First-principles data

Q: What does harmonic transition-state theory on rev-vdW-DF2 give for the reaction Ru(C2H5)Cp(CO)2* + O* → Ru(C2H5)(CO)2* + cyclo[CH(O)CHCHCHCH]* on Ru(0001) (remark: this method missed its lab check on barriers; only an estimate, as no saddle converged)?
A: The base-10 logarithm of the per-site forward rate constant in s⁻¹ at 200 °C and unit coverages is -3.9, the base-10 logarithm of the per-site forward rate constant in s⁻¹ at 300 °C and unit coverages is -0.7, the base-10 logarithm of the per-site forward rate constant in s⁻¹ at 400 °C and unit coverages is 1.6 and the common logarithm of the rate constant of the back reaction in s⁻¹ per site, at 300 °C and unit coverages is -0.1.